Task: estimate the scalar-relativistic ωB97M-V result for the Ca + Zn system (two neutral atoms in free space) (lowest state found, referenced to the free atoms) (remark: not checked against measurements).
Answer: interaction energy (1.8 Å apart) 6.443 eV, interaction energy (2 Å apart) 3.945 eV, interaction energy (2.2 Å apart) 2.532 eV, interaction energy (2.4 Å apart) 1.500 eV, interaction energy (2.6 Å apart) 0.828 eV and interaction energy (2.8 Å apart) 0.430 eV

Q: What does scalar-relativistic LDA give for the Na + Bi system (two neutral atoms in free space) (lowest state found, referenced to the free atoms) (remark: not checked against measurements)?
A: The interaction energy (0.6 Å apart) is 778.6 eV, the interaction energy (0.7 Å apart) is 466.0 eV and the interaction energy (0.8 Å apart) is 293.0 eV.

Task: estimate the scalar-relativistic PBE0 result for the Se + Hg system (two neutral atoms in free space) (lowest state found, referenced to the free atoms) (remark: not checked against measurements).
Answer: interaction energy (1.4 Å apart) 36.20 eV, interaction energy (1.5 Å apart) 22.90 eV, interaction energy (1.6 Å apart) 14.24 eV, interaction energy (1.8 Å apart) 4.938 eV, interaction energy (2 Å apart) 1.190 eV and interaction energy (2.2 Å apart) -0.086 eV

Q: What does scalar-relativistic CCSD(T) give for the Re + Pb system (two neutral atoms in free space) (lowest state found, referenced to the free atoms) (remark: not checked against measurements; lacks spin-orbit coupling, which matters here; less sure, as one determinant describes the pair poorly)?
A: The interaction energy (1.5 Å apart) is 44.51 eV.

Q: What does scalar-relativistic PBE0 give for the B + Ti system (two neutral atoms in free space) (lowest state found, referenced to the free atoms) (remark: not checked against measurements)?
A: The interaction energy (1.4 Å apart) is 0.621 eV, the interaction energy (1.5 Å apart) is -0.474 eV and the interaction energy (1.6 Å apart) is -1.074 eV.

Task: estimate the scalar-relativistic LDA result for the Mg + Kr system (two neutral atoms in free space) (lowest state found, referenced to the free atoms) (remark: not checked against measurements).
Answer: interaction energy (0.5 Å apart) 900.4 eV, interaction energy (0.6 Å apart) 524.8 eV, interaction energy (0.7 Å apart) 309.5 eV, interaction energy (0.8 Å apart) 191.4 eV, interaction energy (0.9 Å apart) 125.4 eV and interaction energy (1 Å apart) 86.16 eV

Q: What does scalar-relativistic PBE0 give for the Rb + Cs system (two neutral atoms in free space) (lowest state found, referenced to the free atoms) (remark: not checked against measurements)?
A: The interaction energy (0.8 Å apart) is 617.1 eV, the interaction energy (0.9 Å apart) is 398.5 eV, the interaction energy (1 Å apart) is 270.4 eV, the interaction energy (1.1 Å apart) is 189.6 eV, the interaction energy (1.2 Å apart) is 135.2 eV and the interaction energy (1.3 Å apart) is 97.31 eV.

Task: estimate the scalar-relativistic MP2 result for an isolated pair of neutral Be and Ga atoms (lowest electronic state found, relative to the separate atoms) (remark: not checked against measurements).
Answer: interaction energy (0.1 Å apart) 8754.1 eV, interaction energy (0.125 Å apart) 6090.7 eV, interaction energy (0.15 Å apart) 4421.9 eV, interaction energy (0.2 Å apart) 2516.4 eV, interaction energy (0.25 Å apart) 1547.8 eV and interaction energy (0.3 Å apart) 1018.3 eV